Simulation summary

antifluorite Rh₂P, (331) slab; PBEsol; specific surface energy 2.1 J/m2
monoclinic Li₂YSc₆ZrV₂N₁₁ [Pm], (001) slab; r2SCAN; specific surface energy 0.5 J/m2
tetragonal BaCl₂ (barium chloride) [I4₁/amd], (213) slab; r2SCAN+rVV10 (remark: perhaps lowered by a distortion); specific surface energy 0.3 J/m2
La3Ni26 [P-3m1], (01-11) surface; r2SCAN; specific surface energy 2.0 J/m2
CuMgCdInSe4 [Pc], (210) surface; r2SCAN+rVV10; specific surface energy 0.5 J/m2
tetragonal LiBe₄H₃(BH₄)₆ [P4₂], (001) slab; r2SCAN (remark: perhaps lowered by a distortion); specific surface energy 0.0 J/m2
tetragonal Ca₂CuNiN₂ (calcium copper nickel nitride) [P4₂/mnm], (112) slab; PBEsol; specific surface energy 1.3 J/m2
rhombohedral La₂MgSiO₆ [R-3], (11-20) slab; r2SCAN; specific surface energy 1.3 J/m2